DFT results

At the r2SCAN+rVV10 level, the band of the symmetric Si-H stretch of SiH3 bonded to Ge (2 modes per cell) at the reacting site after the step Si2H6(g) → SiH3* + SiH3* (at the two atoms of one dimer (bare Ge and bare Ge)) on otherwise H-terminated Si(001)-2×1 (cell area 2.4 nm²) (remark: not checked against measurements; this method's intensities are noisy on Si and Ge, and weak ones by twofold or more; the product may have lower forms) shows an IR band intensity per simulation cell (electric field along the surface normal) of 49 km/mol.

At the RPBE level, Zr_ad on Zr-terminated P6/mmm Zr₄Al₃(101̄0) (without reconstruction, thermodynamically most stable termination) (remark: not checked against measurements; its lowest form is Zr on Al's site plus Al adatom; uses lower magnetic states in which it wasn't relaxed) shows an effective energy of formation at 300 °C with respect to the bulk stoichiometric crystal of 0.73 eV.

According to ωB97X-D3(BJ), gaseous Ir(SiH3)(CO) (name: carbonyl(silyl)iridium) has a zero-point vibrational energy of 0.918 eV, a harmonic frequency of the softest vibrational mode of 96 cm^-1 and a maximum harmonic vibrational wavenumber of 2232 cm^-1.

At the r2SCAN-D4//ωB97X-D3(BJ) level, the gas-phase dissociative electron attachment e⁻ + GaMe3(NCMe) → GaMe3⁻ + MeCN (NCMe: acetonitrile) (remark: not checked against measurements) shows a thermodynamic energy threshold E_thr at 0 K of 0.51 eV.

At the LAK on r2SCAN geometries level, the nearest metal to an H on metal at interstitial H (charge -1) in amorphous Ga-Zn oxide (Ga:Zn = 2:1) (remark: such values missed their lab check; a learned potential made the glass; most sites include a lasting rearrangement of the glass; most sites probably have a lower form) shows an average magnitude of C_Q(⁷¹Ga) over 4 such Ga sites of 15.5 MHz, a lowest gallium-71 quadrupolar coupling magnitude C_Q across 4 sites where the atom is gallium of 9.6 MHz, a largest absolute ⁷¹Ga NQCC (C_Q) across 4 sites where that atom is Ga of 27.0 MHz and a standard deviation (1σ) of the magnitude of the ⁷¹Ga quadrupolar coupling constant C_Q over 4 sites where that atom is Ga of 7.8 MHz.

At the PBEsol level, N/W(110) (single adatom) (remark: not checked against measurements) shows an E_b of the adatom relative to the free atom (negative = bound) of -7.491 eV.

At the HSE06 on r2SCAN geometries level, a Ga atom (bonded to 4 O; to 5 O without the defect; 2.70 Å from the defect) at an O vacancy (charge +2; the missing O was bonded to 1 In, 1 Ga and 2 Zn; nearest metals Zn at 1.8 Å, Zn at 1.8 Å, Ga at 2.7 Å, In at 3.0 Å and Zn at 3.0 Å) in amorphous InGaZnO4 (cooled at 3 K/ps) (remark: such values missed their lab check; a learned potential made the glass; includes a lasting rearrangement of the glass) shows a ⁷¹Ga C_Q of 16.8 MHz.

At the r2SCAN+rVV10 level, one H2O molecule in amorphous-phase Al₂O₃ (remark: not checked against measurements; a learned potential made the glass; for the intact gas, which may also react with the glass) shows an E_sol (most stable site, vs. free gas, < 0 if bound, median of 5 cells) of -0.87 eV and a zero-point-corrected solution energy at the lowest-energy site (gas-phase reference, negative when bound, median over 5 cells) of -0.74 eV.